formula & space group & case & method & remark & result \\
\hline
Mg2PtSn & P63/mmc & (0001) surface, 4.2 Å film & DFT (r2SCAN) & doubtful & density of states N(E) averaged over approximately E_F ± 0.2 eV 0.356 states/eV per atom \\
MoCo2Al(110) slab & P4/mmm & 3.8 Å thick film & DFT (r2SCAN) & - & density of states N(E) averaged over approximately E_F ± 0.2 eV 1.142 states/eV per atom \\
Gd2CoAl4Ge2 & I4/mmm & (101) surface, 8.0 Å film & DFT (r2SCAN) & - & density of states N(E) averaged over approximately E_F ± 0.2 eV 0.317 states/eV per atom; spin polarization near E_F 13.53 %; maximum site-projected spin moment 7.308 Bohr magnetons \\
Sc4Rh2CuZn & R-3m & - & WC & - & density of states N(E) averaged over approximately E_F ± 0.2 eV 0.647 states/eV per atom \\
Mn3Ni & I4/mmm & - & AM05 & doubtful: the cell isn't fully relaxed & density of states N(E) averaged over approximately E_F ± 0.2 eV 1.053 states/eV per atom; average electron speed at the Fermi level 3.036 10⁵ m/s; spin polarization near E_F 31.97 %; maximum site-projected spin moment 1.019 Bohr magnetons \\
LaNi2In & R-3m & - & DFT (r2SCAN) & - & density of states N(E) averaged over approximately E_F ± 0.2 eV 0.714 states/eV per atom; average electron speed at the Fermi level 4.111 10⁵ m/s \\
ScV2(100) slab & I4/mmm & 7.9 Å thick film & hybrid DFT (HSE06) & - & density of states N(E) averaged over approximately E_F ± 0.2 eV 0.693 states/eV per atom \\
MgScRhPt(110) slab & F-43m & 6.7 Å thick film & MS-B86bl & - & density of states N(E) averaged over approximately E_F ± 0.2 eV 0.439 states/eV per atom \\
VMo2(001) slab & C2/m & 13.1 Å thick film & DFT (PBEsol) & - & density of states N(E) averaged over approximately E_F ± 0.2 eV 0.699 states/eV per atom \\
LaFe2Si & - & (11-20)-cut slab, around 8 Å in thickness, indices relative to the ordered structure's axes & MS1 & - & density of states N(E) averaged over approximately E_F ± 0.2 eV 0.720 states/eV per atom; spin polarization near E_F -13.28 %; maximum site-projected spin moment 1.939 Bohr magnetons \\
BaPdP(11-20) slab & P63/mmc & 6.2 Å thick film & r2SCAN+SOC & - & density of states N(E) averaged over approximately E_F ± 0.2 eV 0.848 states/eV per atom \\
Au3In & - & (001)-cut slab, ca. 10 Å thick, outermost indium exchanged for aluminum & DFT (r2SCAN) & doubtful & density of states N(E) averaged over approximately E_F ± 0.2 eV 0.316 states/eV per atom \\
HfMoN2 & Pnma & (010) surface, 6.0 Å film & DFT (r2SCAN) & - & density of states N(E) averaged over approximately E_F ± 0.2 eV 0.392 states/eV per atom \\
ReOF2 & C2/m & atomically thin sheet, 2 monolayers & hybrid DFT (HSE06) & doubtful: the k-mesh, or the interpolation on it, may be too coarse & density of states N(E) averaged over approximately E_F ± 0.2 eV 0.148 states/eV per atom \\
Sc3SeS2(001) slab & Immm & 5.6 Å thick film & DFT-LDA & - & density of states N(E) averaged over approximately E_F ± 0.2 eV 0.874 states/eV per atom \\
AuGa(11-20) slab & P63/mmc & 3.8 Å thick film & DFT (PBEsol) & - & density of states N(E) averaged over approximately E_F ± 0.2 eV 0.482 states/eV per atom \\
Zr5NiZn4 & P4/mmm & (101) surface, 9.6 Å film & DFT (PBEsol) & - & density of states N(E) averaged over approximately E_F ± 0.2 eV 1.029 states/eV per atom \\
NbVB(100) slab & I4/mmm & 8.2 Å thick film & DFT (PBEsol) & - & density of states N(E) averaged over approximately E_F ± 0.2 eV 0.756 states/eV per atom \\
SrCu2In5(001) slab & C2/m & 4.0 Å thick film & hybrid DFT (HSE06) & - & density of states N(E) averaged over approximately E_F ± 0.2 eV 0.777 states/eV per atom \\
LuAgSn(10-10) slab & P63mc & 8.0 Å thick film & hybrid DFT (HSE06) & - & density of states N(E) averaged over approximately E_F ± 0.2 eV 0.371 states/eV per atom \\
DyNi2Si2 & I4/mmm & - & MGGAC & - & density of states N(E) averaged over approximately E_F ± 0.2 eV 0.752 states/eV per atom; spin polarization near E_F -31.76 %; maximum site-projected spin moment 4.805 Bohr magnetons \\
AuZn & P213 & (001) surface, 10.0 Å film & HISS+SOC & - & density of states N(E) averaged over approximately E_F ± 0.2 eV 0.251 states/eV per atom \\
Ca2AgCu2 & C2/c & (010) surface, 5.6 Å film & DFT (PBEsol) & doubtful & density of states N(E) averaged over approximately E_F ± 0.2 eV 0.467 states/eV per atom \\
titanium monofluoride (TiF) & R-3m & atomically thin sheet, 2 monolayers & HISS & - & density of states N(E) averaged over approximately E_F ± 0.2 eV 0.242 states/eV per atom \\
Mn5Rh & P-62m & - & DFT (r2SCAN) & - & density of states N(E) averaged over approximately E_F ± 0.2 eV 1.156 states/eV per atom \\
IrRhNi2 & I-4m2 & - & hybrid DFT (HSE06) & - & density of states N(E) averaged over approximately E_F ± 0.2 eV 0.775 states/eV per atom; average electron speed at the Fermi level 4.235 10⁵ m/s \\
YScSb2 & P-3m1 & - & DFT-LDA & - & density of states N(E) averaged over approximately E_F ± 0.2 eV 0.225 states/eV per atom; average electron speed at the Fermi level 4.962 10⁵ m/s \\
TiMoSe4 & Cm & atomically thin sheet, 4 monolayers & DFT-LDA & - & density of states N(E) averaged over approximately E_F ± 0.2 eV 0.628 states/eV per atom \\
ZrAu2Al(110) slab & Fm-3m & 7.0 Å thick film & HSEsol & - & density of states N(E) averaged over approximately E_F ± 0.2 eV 0.607 states/eV per atom \\
RuRh3(110) slab & P4/mmm & 3.8 Å thick film & DFT (PBEsol) & - & density of states N(E) averaged over approximately E_F ± 0.2 eV 1.977 states/eV per atom \\
LiSr2RuO6(100) slab & I4/m & 10.9 Å thick film & DFT (r2SCAN) & - & density of states N(E) averaged over approximately E_F ± 0.2 eV 0.332 states/eV per atom; spin polarization near E_F 99.98 %; maximum site-projected spin moment 1.089 Bohr magnetons \\
ErFe2B2 & I4/mmm & (100) surface, 7.1 Å film & DFT (r2SCAN) & - & density of states N(E) averaged over approximately E_F ± 0.2 eV 0.644 states/eV per atom; spin polarization near E_F -14.05 %; maximum site-projected spin moment 2.908 Bohr magnetons \\